Computed values

DFT-r2SCAN predicts that the Mn interstitial in zircon (ZrSiO4) (remark: a lower state may be missing) has a local moment on the Mn atom (charge +4, in its PAW sphere) of 2.73 μB, a local moment on the Mn atom (charge +3, in its PAW sphere) of 3.60 μB, a local moment on the Mn atom (charge +2, in its PAW sphere) of 4.36 μB, a local moment on the Mn atom (charge +1, in its PAW sphere) of 3.85 μB and a local moment on the Mn atom (charge 0, in its PAW sphere) of 3.53 μB.